Within revTPSS, a neutral silicon-on-tin antisite defect (Si_Sn) in GeO8SiSn2 (Immm) (24-atom supercell, referenced to the pure elements) is found to have a formation energy of -1.79 eV.